Computed values

(101) surface of α-cristobalite SiO$_{2}$ with a single-silanol density of 4.9 nm⁻², etch step (*O)2(*S)SiF + HF(g) → (*O)2SiF2 + *SH (HF breaking the Si-S back bond; S in place of one of the site's O neighbours), supercell cross-section 1.63 nm² / HSE06-D3(BJ)//r2SCAN+rVV10 (remark: not checked against measurements) / adsorption energy before reaction (negative if bound) -0.70 eV / reaction energy (from the separated reactants to the product) -0.01 eV